According to HSE06, CGeSi4 (space group P3m1) has a bulk modulus B_0 of 108 GPa.
At the PBEsol level, Al4PAs2Sb (space group R3m) shows a bulk modulus B_0 of 69 GPa.
At the PET-MAD-S 1.6 (machine-learned potential) level, BaWS₄ (space group I4₁/a, #88) shows a bulk modulus B_0 of 33 GPa.
According to PET-MAD-S 1.6 (machine-learned potential), Si₆C₃SnGe₂ (space group Fmm2, #42) has a bulk modulus B_0 of 107 GPa.
At the PBEsol level, Hf₂ZrTiSi₂ (space group Fmm2, #42) shows a bulk modulus B_0 of 143 GPa.
At the HSE06 level, ScAgZnAl (space group F-43m) shows a bulk modulus B_0 of 93 GPa.
At the PBEsol level, NbMo₂C₂ (space group R3̄m, #166) shows a bulk modulus B_0 of 296 GPa.
According to PET-MAD-S 1.6 (machine-learned potential), ScMo5 (space group P4/mmm) has a bulk modulus B_0 of 170 GPa.
According to PET-OMAD-S+D3(BJ) (machine-learned potential), Al3GaP2Sb2 (space group C2) has a bulk modulus B_0 of 69 GPa.
According to PET-MAD-S 1.6 (machine-learned potential), BaLu2ZnSe5 (space group I4/mcm) has a bulk modulus B_0 of 64 GPa.
At the PET-OMAD-S (machine-learned potential) level, FeRuSi2 (space group P4/mmm) shows a bulk modulus B_0 of 244 GPa.
According to PBEsol, TaP₂ (tantalum diphosphide) (space group P1̄, #2) has a bulk modulus B_0 of 177 GPa.